Within MACE-MPA-0 (machine-learned potential), RuRh4Al5 (No. 83) is found to have an elastic modulus C44 of 124.7 GPa, a VRH Poisson's ratio of 0.253, a longitudinal sound velocity v_l (polycrystalline) of 6.799 km s⁻¹, a polycrystalline transverse sound velocity of 3.911 km s⁻¹ and a Debye temperature Θ_D from the average sound velocity of 543.0 K.
Within PET-OMAD-S (machine-learned potential), BaSrAs2 (P-6m2) is found to have an elastic modulus C44 of 23.20 GPa, a VRH Poisson's ratio of 0.267, a longitudinal sound velocity v_l (polycrystalline) of 3.597 km s⁻¹, a polycrystalline transverse sound velocity of 2.027 km s⁻¹ and a Debye temperature Θ_D from the average sound velocity of 210.3 K.
Within HSE, Na2YAgI6 (R3) is found to have an elastic modulus C44 of 3.32 GPa, a VRH Poisson's ratio of 0.316, a longitudinal sound velocity v_l (polycrystalline) of 1.984 km s⁻¹, a polycrystalline transverse sound velocity of 1.028 km s⁻¹ and a Debye temperature Θ_D from the average sound velocity of 99.94 K.
LaZnGa2 (No. 123) was studied in SevenNet-0 (machine-learned potential), where its elastic modulus C44 equals 33.36 GPa, its VRH Poisson's ratio equals 0.317, its longitudinal sound velocity v_l (polycrystalline) equals 3.783 km s⁻¹, its polycrystalline transverse sound velocity equals 1.960 km s⁻¹ and its Debye temperature Θ_D from the average sound velocity equals 232.2 K.
Within PET-OMAD-S (machine-learned potential), Ti2Ge3C5 (R3m) is found to have an elastic modulus C44 of 61.61 GPa, a VRH Poisson's ratio of 0.290, a longitudinal sound velocity v_l (polycrystalline) of 7.445 km s⁻¹, a polycrystalline transverse sound velocity of 4.051 km s⁻¹ and a Debye temperature Θ_D from the average sound velocity of 582.5 K.
Within MACE-MPA-0 (machine-learned potential), Cd5Mn3Se4Te4 (No. 160) (remark: not the ground state) is found to have an elastic modulus C44 of 10.18 GPa, a VRH Poisson's ratio of 0.351, a longitudinal sound velocity v_l (polycrystalline) of 3.317 km s⁻¹, a polycrystalline transverse sound velocity of 1.589 km s⁻¹ and a Debye temperature Θ_D from the average sound velocity of 167.7 K.
Within GGA-PBEsol, Fe3Cu3Sb2As (P-6) (remark: not the ground state) is found to have an elastic modulus C44 of -15.47 GPa and a max. atomic spin moment m_s of 2.495 μ_B.
Within PET-OMat-S (machine-learned potential), Zr2BTe (No. 166) is found to have an elastic modulus C44 of 86.02 GPa, a VRH Poisson's ratio of 0.242, a longitudinal sound velocity v_l (polycrystalline) of 5.515 km s⁻¹, a polycrystalline transverse sound velocity of 3.219 km s⁻¹ and a Debye temperature Θ_D from the average sound velocity of 395.0 K.
Ga3Al2P2N3 (No. 160) was studied in PET-MAD-S 1.6 (machine-learned potential), where its elastic modulus C44 equals 64.92 GPa, its VRH Poisson's ratio equals 0.265, its hardness (Vickers, empirical estimate) equals 10.64 GPa, its longitudinal sound velocity v_l (polycrystalline) equals 7.198 km s⁻¹, its polycrystalline transverse sound velocity equals 4.070 km s⁻¹ and its Debye temperature Θ_D from the average sound velocity equals 554.8 K.
VAuAl (P63/mmc) was studied in SevenNet-l3i5 (machine-learned potential) (remark: not the ground state), where its elastic modulus C44 equals 48.37 GPa, its VRH Poisson's ratio equals 0.360, its longitudinal sound velocity v_l (polycrystalline) equals 4.722 km s⁻¹, its polycrystalline transverse sound velocity equals 2.206 km s⁻¹ and its Debye temperature Θ_D from the average sound velocity equals 297.6 K.
Within PET-OMat-S (machine-learned potential), Ca2ZnSn (No. 123) is found to have an elastic modulus C44 of 32.79 GPa, a VRH Poisson's ratio of 0.204, a longitudinal sound velocity v_l (polycrystalline) of 4.074 km s⁻¹, a polycrystalline transverse sound velocity of 2.484 km s⁻¹ and a Debye temperature Θ_D from the average sound velocity of 272.4 K.
Within PET-OMat-S (machine-learned potential), LiIn3As2Te2 (P-4m2) is found to have an elastic modulus C44 of 17.23 GPa, a VRH Poisson's ratio of 0.289, a longitudinal sound velocity v_l (polycrystalline) of 3.306 km s⁻¹, a polycrystalline transverse sound velocity of 1.802 km s⁻¹ and a Debye temperature Θ_D from the average sound velocity of 189.1 K.
Within PET-OMAD-S (machine-learned potential), W5MoAl2 (P-4m2) is found to have an elastic modulus C44 of 106.1 GPa, a VRH Poisson's ratio of 0.274, a longitudinal sound velocity v_l (polycrystalline) of 5.346 km s⁻¹, a polycrystalline transverse sound velocity of 2.985 km s⁻¹ and a Debye temperature Θ_D from the average sound velocity of 399.8 K.
Cd2Zn3STe4 (R3m) was studied in Stillinger-Weber (force field), where its elastic modulus C44 equals 21.13 GPa, its VRH Poisson's ratio equals 0.321, its longitudinal sound velocity v_l (polycrystalline) equals 3.784 km s⁻¹, its polycrystalline transverse sound velocity equals 1.942 km s⁻¹ and its Debye temperature Θ_D from the average sound velocity equals 212.2 K.
Mg2ScSn (No. 123) was studied in PET-OMat-S (machine-learned potential), where its elastic modulus C44 equals 44.45 GPa, its VRH Poisson's ratio equals 0.194, its longitudinal sound velocity v_l (polycrystalline) equals 5.152 km s⁻¹, its polycrystalline transverse sound velocity equals 3.174 km s⁻¹ and its Debye temperature Θ_D from the average sound velocity equals 372.7 K.
ordered Rb2S0.5Se0.5 (No. 166) was studied in PET-OMAD-S (machine-learned potential), where its elastic modulus C44 equals 8.41 GPa, its VRH Poisson's ratio equals 0.315, its longitudinal sound velocity v_l (polycrystalline) equals 2.860 km s⁻¹, its polycrystalline transverse sound velocity equals 1.487 km s⁻¹ and its Debye temperature Θ_D from the average sound velocity equals 145.2 K.
Ti3NbCN3 (No. 123) was studied in GFN1-xTB (tight binding), where its elastic modulus C44 equals 112.7 GPa, its VRH Poisson's ratio equals 0.283, its longitudinal sound velocity v_l (polycrystalline) equals 7.906 km s⁻¹, its polycrystalline transverse sound velocity equals 4.347 km s⁻¹ and its Debye temperature Θ_D from the average sound velocity equals 699.3 K.
Li2BeSnS4 (No. 82) was studied in MACE-MPA-0 (machine-learned potential), where its elastic modulus C44 equals 35.37 GPa, its VRH Poisson's ratio equals 0.280, its longitudinal sound velocity v_l (polycrystalline) equals 5.100 km s⁻¹, its polycrystalline transverse sound velocity equals 2.818 km s⁻¹ and its Debye temperature Θ_D from the average sound velocity equals 344.8 K.
NaPt2Se3 (R-3m) was studied in PET-OMAD-S (machine-learned potential), where its elastic modulus C44 equals 8.21 GPa, its VRH Poisson's ratio equals 0.312, its longitudinal sound velocity v_l (polycrystalline) equals 2.576 km s⁻¹, its polycrystalline transverse sound velocity equals 1.345 km s⁻¹ and its Debye temperature Θ_D from the average sound velocity equals 159.1 K.
RbKZn2As2 (No. 164) was studied in PET-OMat-S (machine-learned potential), where its elastic modulus C44 equals 13.08 GPa, its VRH Poisson's ratio equals 0.197, its longitudinal sound velocity v_l (polycrystalline) equals 3.890 km s⁻¹, its polycrystalline transverse sound velocity equals 2.390 km s⁻¹ and its Debye temperature Θ_D from the average sound velocity equals 257.1 K.
Within GFN1-xTB (tight binding), ordered AlP0.5As0.5 (No. 160) is found to have an elastic modulus C44 of 29.42 GPa, a VRH Poisson's ratio of 0.290, a hardness (Vickers, empirical estimate) of 5.070 GPa, a longitudinal sound velocity v_l (polycrystalline) of 6.056 km s⁻¹, a polycrystalline transverse sound velocity of 3.294 km s⁻¹ and a Debye temperature Θ_D from the average sound velocity of 393.8 K.
CsLiCdS2 (No. 119) was studied in PET-OMat-S (machine-learned potential), where its elastic modulus C44 equals 8.77 GPa, its VRH Poisson's ratio equals 0.270, its longitudinal sound velocity v_l (polycrystalline) equals 3.233 km s⁻¹, its polycrystalline transverse sound velocity equals 1.815 km s⁻¹ and its Debye temperature Θ_D from the average sound velocity equals 201.3 K.
Within PET-OMAD-S (machine-learned potential), HfZrNbN2 (R3m) is found to have an elastic modulus C44 of 97.82 GPa, a VRH Poisson's ratio of 0.293, a longitudinal sound velocity v_l (polycrystalline) of 5.965 km s⁻¹, a polycrystalline transverse sound velocity of 3.227 km s⁻¹ and a Debye temperature Θ_D from the average sound velocity of 452.9 K.
Ba2SrIn (P4mm) was studied in PET-OMAD-S (machine-learned potential), where its elastic modulus C44 equals 10.85 GPa, its VRH Poisson's ratio equals 0.222, its longitudinal sound velocity v_l (polycrystalline) equals 2.347 km s⁻¹, its polycrystalline transverse sound velocity equals 1.402 km s⁻¹ and its Debye temperature Θ_D from the average sound velocity equals 129.3 K.
Ga7P5Sb2 (No. 160) was studied in PET-OMat-S (machine-learned potential), where its elastic modulus C44 equals 32.66 GPa, its VRH Poisson's ratio equals 0.250, its hardness (Vickers, empirical estimate) equals 5.582 GPa, its longitudinal sound velocity v_l (polycrystalline) equals 4.955 km s⁻¹, its polycrystalline transverse sound velocity equals 2.862 km s⁻¹ and its Debye temperature Θ_D from the average sound velocity equals 331.2 K.
HgGa4Bi4Se (No. 160) was studied in GGA-PBEsol, where its elastic modulus C44 equals 17.39 GPa, its VRH Poisson's ratio equals 0.310, its longitudinal sound velocity v_l (polycrystalline) equals 3.004 km s⁻¹, its polycrystalline transverse sound velocity equals 1.577 km s⁻¹ and its Debye temperature Θ_D from the average sound velocity equals 166.8 K.
Al3PAs2 (No. 119) was studied in PET-OMat-S+D3(BJ) (machine-learned potential), where its elastic modulus C44 equals 54.61 GPa, its VRH Poisson's ratio equals 0.273, its hardness (Vickers, empirical estimate) equals 6.274 GPa, its longitudinal sound velocity v_l (polycrystalline) equals 6.343 km s⁻¹, its polycrystalline transverse sound velocity equals 3.543 km s⁻¹ and its Debye temperature Θ_D from the average sound velocity equals 419.8 K.
CaFeMnP2 (No. 119) was studied in MACE-MPA-0 (machine-learned potential) (remark: doubtful: it relaxed to a cell whose proportions differ from the given one's by over 8%), where its elastic modulus C44 equals 81.84 GPa, its VRH Poisson's ratio equals 0.194, its longitudinal sound velocity v_l (polycrystalline) equals 6.394 km s⁻¹, its polycrystalline transverse sound velocity equals 3.938 km s⁻¹ and its Debye temperature Θ_D from the average sound velocity equals 526.6 K.
Sn3Pt2S8Se2 (No. 156) was studied in PET-OMat-S+D3(BJ) (machine-learned potential), where its elastic modulus C44 equals 16.83 GPa and its VRH Poisson's ratio equals 0.244.
TiNb3Mo2C3 (No. 156) was studied in MACE-MPA-0 (machine-learned potential), where its elastic modulus C44 equals 48.51 GPa, its VRH Poisson's ratio equals 0.354, its longitudinal sound velocity v_l (polycrystalline) equals 6.573 km s⁻¹, its polycrystalline transverse sound velocity equals 3.126 km s⁻¹ and its Debye temperature Θ_D from the average sound velocity equals 443.4 K.
BaSrSn (F-43m) was studied in r²SCAN, where its elastic modulus C44 equals 10.46 GPa, its VRH Poisson's ratio equals 0.267, its longitudinal sound velocity v_l (polycrystalline) equals 3.189 km s⁻¹, its polycrystalline transverse sound velocity equals 1.799 km s⁻¹ and its Debye temperature Θ_D from the average sound velocity equals 165.7 K.
MgTiCu2 (P4/mmm) was studied in PET-OMat-S (machine-learned potential), where its elastic modulus C44 equals 53.92 GPa and its VRH Poisson's ratio equals 0.303.